At the r2SCAN+U level, Ti₂WO₆ (P2₁/c) shows a computed least direct gap of 0.51 eV.

According to HSE06, Mg₂CdSe₃ (Cmc2₁) has a computed least direct gap of 2.98 eV and a computed band gap with spin-orbit coupling of 2.85 eV.